DFT results

MoTa4Sb4 (I4/m, no. 87) by r2SCAN -> net magnetic moment 0.00 μB/atom
MnSr7Ba24O32 (R3m, no. 160) by r2SCAN (remark: the magnetic order is undecided) -> net magnetic moment 0.08 μB/atom